A Si atom (bonded to 1 H at 1.48 Å and 3 Si at 2.32 to 2.33 Å; bonded to the added H; 2.1 Å into the Si from the interface) at a Si vacancy with added 2 H (charge -1; spin moment 1 μB; 3.4 Å into the Si from the interface) in a stack of (001)Si/SiO2 structure (model no. 3) was studied in PBEsol ΔSCF on HSE06 geometries (remark: atoms' shifts narrowly missed their lab check; one small model of the interface; the frozen core made Si's shifts 12% too large in test molecules), where its ΔE_init(Si 2p) relative to the mean binding energy inside the defect-free Si equals -0.79 eV and its Si 2p XPS shift, screening part (ref. average peak position inside defect-free silicon) equals 0.29 eV. Within PBEsol ΔSCF on HSE06 geometries, a Si atom (bonded to 3 Si at 2.36 to 2.38 Å and 1 Ge at 2.42 Å; 5.6 Å from the defect's centre; 1.7 Å into the Si0.75Ge0.25 from the Si0.75Ge0.25/SiO2 interface at the channel's upper face) at interstitial H (charge 0; spin moment 1 μB; 1.4 Å into the amorphous SiO2 from the Si0.75Ge0.25/SiO2 interface at the channel's upper face) in a stack of HfO2 with an interfacial layer of SiO2 on Si0.75Ge0.25(001) strained to match silicon (remark: atoms' shifts narrowly missed their lab check; one small model of the interface; the alloy is an ordered stand-in; the frozen core made Si's shifts 12% too large in test molecules) is found to have a Si 2p ΔBE, initial-state part (with defect minus without, same atom) of -0.02 eV and a final-state relaxation contribution to the Si 2p BE shift vs. the same atom with no defect of -0.01 eV.